Simulation summary

## BeCd4Te5 (space group I-4), Tl substituting for Cd, 1 in 12
PET-OMat-S+D3(BJ) (machine-learned potential) results
substitution energy: 1.01 eV

## L12 Rh$_3$Ti, point defect Ga$_{Ti}$, 1 out of 8
MACE-MPA-0 (machine-learned potential) results
substitution energy: 1.26 eV

## Al$_3$Pd$_2$Ba (space group P6/mmm), point defect Ni$_{Pd}$, 1 out of 12
hybrid DFT (HSE06) results
substitution energy: 1.15 eV

## ordered CdSnAs$_{0.5}$Sb$_{1.5}$ (space group C2), point defect Al$_{Cd}$, 1 out of 8
SOGGA results
remark: doubtful
substitution energy: 0.14 eV